With r2SCAN+D3(BJ), we obtain for WSCl4 (P-1, #2) (at 2 GPa) a lowest optical phonon at the zone centre (negative if imaginary) of 57.31 cm⁻¹.